Formula; Symmetry; Case; Method; Remark; Result
a-HfO2 with F coverage of 6.7 nm⁻²; -; "C atom (in C2H3O2; bonded to 3 H and C) of reacted acetic acid (split into C2H3O2 (on Hf) and H (on O)), areal coverage of 0.84 per square nanometer"; PBEsol ΔSCF on r2SCAN+rVV10 geometries; "not checked against measurements; one small patch, and a learned potential made the glass; the surface is metastable, as it has a lower form; other products may be lower"; C 1s binding energy shift relative to C bonded to 3 H and C in gas-phase AcOH -0.50 eV
hydroxylated α-cristobalite SiO2(101) (single silanols, 4.9 OH/nm²); -; "C atom (in a molecule with no bond to the surface; bonded to 3 H and C) of intact adsorbed butanal, areal coverage of 0.61 per square nanometer"; PBEsol ΔSCF on r2SCAN+rVV10 geometries; "not checked against measurements; at best metastable, as a reacted form is lower"; core-level C 1s binding-energy shift (relative to C bonded to 3 H and C in gaseous butanal) -0.40 eV
nitrided SiO2 on the polar faces of 4H-SiC; -; "C atom (bonded to 3 Si at 1.98 to 2.00 Å; 0.0 Å from the defect's centre; 0.4 Å into the amorphous SiO2 from the interface at the Si face (0001) of 4H-SiC) at a C dangling bond (backed by three Si, a C adatom over a second-layer C) (charge 0; spin moment 1 μB; 0.4 Å into the amorphous SiO2 from the interface at the Si face (0001) of 4H-SiC) in a stack"; r2SCAN ΔSCF on HSE06 geometries; "atoms' shifts narrowly missed their lab check; one small model of the interface; the mean of any spin-split line; includes this model's interface dipole"; C 1s CLS vs. the mean BE inside defect-free 4H-SiC 0.43 eV
Ir(111)-(2×2)-O (θ = 1/4, fcc sites); -; "C atom (in C3H5O; bonded to 3 H and C) of reacted EtCOOH (split into C3H5O (on Ir and O) and OH (on Ir)), areal coverage of 0.98 per square nanometer"; r2SCAN ΔSCF on r2SCAN+rVV10 geometries; "not checked against measurements; other products may be lower; the hole is probably overscreened in this small cell"; "C 1s core-level shift vs. C bonded to 3 H and C in gaseous propanoic acid (adsorbate-free surface work function added) -0.84 eV; final-state (screening) part of the C 1s shift (relative to C bonded to 3 H and C in gaseous EtCOOH, after adding the adsorbate-free surface's work function) -1.40 eV"
0.25 ML O(hcp)/Ru(0001)-(2×2); -; "C atom (in C6H5S; bonded to 2 C and S, and to Ru of the surface) of reacted PhSH (split into C6H5S (on O and Ru) and H (on Ru)), areal coverage of 0.99 per square nanometer"; r2SCAN ΔSCF on r2SCAN+rVV10 geometries; "not checked against measurements; other products may be lower"; "core-level C 1s binding-energy shift (relative to C bonded to 2 C and S in gaseous PhSH, after adding the adsorbate-free surface's work function) -1.74 eV; initial-state part of the C 1s shift (relative to C bonded to 2 C and S in gaseous PhSH, after adding the adsorbate-free surface's work function) 1.17 eV; final-state (screening) part of the C 1s shift (relative to C bonded to 2 C and S in gaseous PhSH, after adding the adsorbate-free surface's work function) -2.91 eV"
bare, unpassivated (10-10) AlN; -; "C atom (in C6H18HfN3; bonded to 3 H and N; C-N 1.46 Å) of the adsorbed product of the step Hf(NMe2)4 → Hf(NMe2)3* + NMe2*, areal coverage of 1.08 per square nanometer"; r2SCAN ΔSCF on r2SCAN+rVV10 geometries; "not checked against measurements; the product may have lower forms"; "C 1s CLS vs. the C site with one N and 3 H as bonded neighbours in gas-phase TDMAHf -0.65 eV; C 1s BE shift due to initial-state effects, relative to C with bonds to 3 H and N in Hf(NMe2)4 vapor 0.54 eV; final-state contribution to the C 1s binding energy shift relative to C bonded to 3 H and N in gas-phase Hf(NMe2)4 -1.19 eV"
bare (010) surface of NiSi (space group Pnma, b < a and b < c); -; "C atom (bonded to H and 2 C; one of 2 alike) of intact adsorbed Pt(MeCp)Me3, areal coverage of 0.89 per square nanometer"; PBEsol ΔSCF on r2SCAN+rVV10 geometries; "not checked against measurements; the thin slab distorts; the surface is metastable, as it has a lower form; partly dissociated, with a bond stretched by over 18%; at best metastable, as a reacted form is lower"; core-level C 1s binding-energy shift (relative to C bonded to H, 2 C and Pt in gaseous Pt(MeCp)Me3, 1.43, 1.43 and 2.33 Å from its heavy neighbours, after adding the adsorbate-free surface's work function) -1.36 eV
amorphous Al2O3 with 7.2 OH groups/nm²; -; "C atom (bonded to 3 H and Si; C-Si 1.88 Å) of intact adsorbed SiMe2(NMe2)2, areal coverage of 0.90 per square nanometer"; PBEsol ΔSCF on r2SCAN+rVV10 geometries; "not checked against measurements; one small patch, and a learned potential made the glass; the surface is metastable, as it has a lower form"; ΔEb(C 1s) vs. C bound to 3 H and one Si in gaseous (CH3)2Si[N(CH3)2]2 0.58 eV
Mo(110)-(2×1) with 0.5 ML of O in threefold hollow sites; -; C atom (bonded to O and Ru, and to 2 Mo of the surface) of intact adsorbed tricarbonyl(2,3-dimethylbutadiene)ruthenium, areal coverage of 0.89 per square nanometer; RPBE ΔSCF on r2SCAN+rVV10 geometries; "not checked against measurements; at best metastable, as a reacted form is lower"; shift in carbon 1s binding energy, after adding the work function of the surface without adsorbates, from that of carbon bonded to oxygen and ruthenium in Ru(dmbd)(CO)3 vapor -3.09 eV
adsorbate-free Rh (111) facet; -; "C atom (in C10H10Co2O4; bonded to O and Co, and to Rh of the surface) of reacted dicobalt hexacarbonyl tert-butylacetylene (split into C10H10Co2O4 (on Rh) and 2 × CO (on Rh)), areal coverage of 1.01 per square nanometer"; PBEsol ΔSCF on r2SCAN+rVV10 geometries; "not checked against measurements; other products may be lower"; core-level C 1s binding-energy shift (relative to C bonded to O and Co in gaseous CCTBA, after adding the adsorbate-free surface's work function) -2.56 eV
Si; -; H-C pair (H_i–C_Si), charge -1, atom: C with 1 H at 1.14 Å and 3 Si at 1.95 to 1.96 Å, part of the defect; HSE06 ΔSCF on r2SCAN geometries; "such values missed their lab check; one k-point can split like atoms by about 0.3 eV"; C 1s core-level shift with respect to C_Si in the 0 charge state -1.20 eV
C; Fd-3m; As on C's site next to interstitial H, charge 0, atom: C with 4 C at 1.52 to 1.56 Å, 2.7 Å from the defect; r2SCAN ΔSCF; such values missed their lab check; "ΔBE(C 1s) vs. defect-free bulk 0.17 eV; initial-state term of ΔEB(C 1s) (defective minus perfect crystal) 0.19 eV; final-state contribution to the C 1s core-level shift relative to the perfect crystal -0.02 eV"
H/Si0.5Ge0.5(100)-(2×1) with two H per dimer, one on each atom; -; "C atom (in C5H9N2, which has no bond to the surface; bonded to H and 2 N) of reacted 1,3-dimethylimidazol-2-ylidene (turned into C5H9N2 (with H from the slab, with no bond to the surface)), areal coverage of 0.82 per square nanometer"; PBEsol ΔSCF on r2SCAN+rVV10 geometries; "not checked against measurements; one random arrangement of the alloy; other products may be lower; a charge-transfer final state, so the main line may lie higher"; core-level C 1s binding-energy shift (relative to C bonded to 2 N in gaseous IMe) 0.96 eV
amorphous Si3N4 surface with 4.3 NH2 and 4.3 NH groups per nm²; -; "C atom (bonded to 3 H and N; one of 2 alike) of intact adsorbed HNMe2, areal coverage of 0.86 per square nanometer"; PBEsol ΔSCF on r2SCAN+rVV10 geometries; "not checked against measurements; one small patch, and a learned potential made the glass; the surface is metastable, as it has a lower form"; core-level C 1s binding-energy shift (relative to C bonded to 3 H and N in gaseous HNMe2) -1.42 eV
Si-terminated bare CoSi2(111) surface (outermost trilayer Si-Co-Si); -; "C atom (in C4F5; bonded to 2 C, and to Co of the surface) of reacted hexafluorobutadiene (split into C4F5 (on Co and Si) and F (on Si)), areal coverage of 0.91 per square nanometer"; RPBE ΔSCF on r2SCAN+rVV10 geometries; "not checked against measurements; other products may be lower"; core-level C 1s binding-energy shift (relative to C bonded to 2 C and F in gaseous C4F6, after adding the adsorbate-free surface's work function) -5.64 eV
Ge; -; H-C pair (H_i–C_Ge), at the measured lattice, charge -1, atom: C with 1 H at 1.10 Å and 3 Ge at 2.05 Å, part of the defect; HSE06 ΔSCF on r2SCAN geometries; "such values missed their lab check; one k-point can split like atoms by about 0.3 eV"; C 1s core-level shift with respect to C_Ge in the 0 charge state -0.77 eV
bare, unpassivated (110) RuAl; -; C atom (bonded to 3 H and Al) of intact adsorbed AlMeCl2, areal coverage of 1.00 per square nanometer; RPBE ΔSCF on r2SCAN+rVV10 geometries; "not checked against measurements; at best metastable, as a reacted form is lower"; core-level C 1s binding-energy shift (relative to C bonded to 3 H and Al in gaseous AlMeCl2, after adding the adsorbate-free surface's work function) -2.71 eV
bare amorphous InGaZnO4 substrate; -; "C atom (bonded to 3 H and Al; one of 2 alike) of intact adsorbed AlMe2(OiPr), areal coverage of 0.86 per square nanometer"; r2SCAN ΔSCF on r2SCAN+rVV10 geometries; "not checked against measurements; one small patch, and a learned potential made the glass"; "shift in C 1s binding energy from that of C bonded to 3 H and Al in dimethylaluminum isopropoxide (DMAI) vapor -0.83 eV; initial-state part of the C 1s shift (relative to C bonded to 3 H and Al in gaseous AlMe2(OiPr)) 0.07 eV; final-state (screening) part of the C 1s shift (relative to C bonded to 3 H and Al in gaseous AlMe2(OiPr)) -0.90 eV"
TiN(111) with a complete O monolayer at the would-be N positions and 1/3 ML of H bound to O; -; "C atom (in C7H18NSi, which has no bond to the surface; bonded to 2 H, N and C; one of 2 alike) of reacted trimethyl(pyrrolidino)silane (turned into C7H18NSi (with H from the slab, with no bond to the surface)), areal coverage of 1.08 per square nanometer"; PBEsol ΔSCF on r2SCAN+rVV10 geometries; "not checked against measurements; an idealized termination; other products may be lower; the hole is probably overscreened in this small cell; a charge-transfer final state, so the main line may lie higher"; core-level C 1s binding-energy shift (relative to C bonded to 2 H, N and C in gaseous SiMe3(NC4H8), after adding the adsorbate-free surface's work function) -0.04 eV
bare, unpassivated (110) NiAl; -; C atom (bonded to 2 O and C) of intact adsorbed acetic acid, areal coverage of 1.08 per square nanometer; r2SCAN ΔSCF on r2SCAN+rVV10 geometries; "not checked against measurements; at best metastable, as a reacted form is lower"; "C 1s core-level shift (CLS) referenced to C with 2 O and one C as neighbors in the free AcOH molecule, with the surface's pre-adsorption work function added -2.58 eV; initial-state component of the C 1s binding-energy shift with respect to C bonded to 2 O and another C in the free AcOH molecule (vacuum-referenced by adding the adsorbate-free surface's work function) 2.10 eV; core-hole screening contribution to the C 1s XPS shift from C coordinated to 2 O and C in AcOH vapor with the pre-adsorption surface work function added -4.68 eV"